With r²SCAN, we obtain for Cs2CuF4 in Cmce an effective valence band density of states (300 K) of 8.1e+20 cm^-3, an energy offset ΔE to the next same-spin valence band of 0.08 eV and an absolute energy difference between the majority- and minority-spin VBMs of 0.11 eV.
With r²SCAN, we obtain for Ba2GdTaO6 in C2/m an effective valence band density of states (300 K) of 6.7e+19 cm^-3, an energy offset ΔE to the next same-spin valence band of 0.00 eV and an absolute energy difference between the majority- and minority-spin VBMs of 0.17 eV.
Calculations on CrV2O7 in Pa-3 with r2SCAN+U yield an effective valence band density of states (300 K) of 1.2e+21 cm^-3, an energy offset ΔE to the next same-spin valence band of 0.00 eV and an absolute energy difference between the majority- and minority-spin VBMs of 0.62 eV.
Calculations on BaRu(AsO4)2 in P-3 with r²SCAN yield an effective valence band density of states (300 K) of 5.4e+20 cm^-3, an energy offset ΔE to the next same-spin valence band of 1.71 eV and an absolute energy difference between the majority- and minority-spin VBMs of 0.59 eV.
Calculations on LaRhSbO6 in P312 with r²SCAN yield an effective valence band density of states (300 K) of 9.6e+19 cm^-3, an energy offset ΔE to the next same-spin valence band of 0.19 eV and an absolute energy difference between the majority- and minority-spin VBMs of 0.24 eV.
Calculations on Ce2P3N7 in C2/c with r²SCAN yield an effective valence band density of states (300 K) of 5.1e+20 cm^-3, an energy offset ΔE to the next same-spin valence band of 0.00 eV and an absolute energy difference between the majority- and minority-spin VBMs of 2.14 eV.
Calculations on GdAtBr2 in C2/m with r2SCAN+rVV10 yield an effective valence band density of states (300 K) of 7.9e+19 cm^-3 and an energy offset ΔE to the next same-spin valence band of 0.07 eV.
Calculations on Rb2MnVF6 in Fm-3m with r2SCAN+U yield an effective valence band density of states (300 K) of 3.7e+21 cm^-3, an energy offset ΔE to the next same-spin valence band of 0.00 eV and an absolute energy difference between the majority- and minority-spin VBMs of 2.08 eV.
With r2SCAN+U, we obtain for CaV3O8 in C2/m an effective valence band density of states (300 K) of 4.9e+20 cm^-3, an energy offset ΔE to the next same-spin valence band of 0.92 eV and an absolute energy difference between the majority- and minority-spin VBMs of 1.00 eV.
With r2SCAN+rVV10, we obtain for UP2S6 in P42/m an effective valence band density of states (300 K) of 1.2e+20 cm^-3, an energy offset ΔE to the next same-spin valence band of 0.08 eV and an absolute energy difference between the majority- and minority-spin VBMs of 0.92 eV.
Calculations on Cs2RhBr4F2 in I4/mmm with r2SCAN+rVV10 yield an effective valence band density of states (300 K) of 8.7e+19 cm^-3, an energy offset ΔE to the next same-spin valence band of 0.02 eV and an absolute energy difference between the majority- and minority-spin VBMs of 0.01 eV.
With r²SCAN, we obtain for CoFeRh4S8 in F-43m an effective valence band density of states (300 K) of 1.5e+20 cm^-3, an energy offset ΔE to the next same-spin valence band of 0.38 eV and an absolute energy difference between the majority- and minority-spin VBMs of 0.28 eV.
Calculations on CsBaNp2O7 in P4/mmm with r²SCAN yield an effective valence band density of states (300 K) of 1.5e+20 cm^-3, an energy offset ΔE to the next same-spin valence band of 0.00 eV and an absolute energy difference between the majority- and minority-spin VBMs of 0.60 eV.
With r2SCAN+U, we obtain for CaCrF5 in P21/c an effective valence band density of states (300 K) of 6.9e+20 cm^-3, an energy offset ΔE to the next same-spin valence band of 0.00 eV and an absolute energy difference between the majority- and minority-spin VBMs of 2.06 eV.
With r2SCAN+U, we obtain for La2FePdO6 in C2/m an effective valence band density of states (300 K) of 3.4e+19 cm^-3, an energy offset ΔE to the next same-spin valence band of 1.12 eV and an absolute energy difference between the majority- and minority-spin VBMs of 0.87 eV.
With r²SCAN, we obtain for BiCmV2O8 in I-4m2 an effective valence band density of states (300 K) of 3e+20 cm^-3, an energy offset ΔE to the next same-spin valence band of 0.02 eV and an absolute energy difference between the majority- and minority-spin VBMs of 0.49 eV.